Computed values

Q: What does OFR2 give for the Ti-Pd-Zn compound TiPdZn2 in F-43m, no. 216?
A: The D(E) averaged from about 0.4 eV below to about 0.4 eV above EF is 0.483 states/eV per atom.

Q: What does r²SCAN+rVV10 give for the (0 1 0) surface of Ca-Cu-Sn compound Ca2Cu2Sn in C2/c, no. 15 (11.2 Å thick film)?
A: The electron work function is 3.31 eV.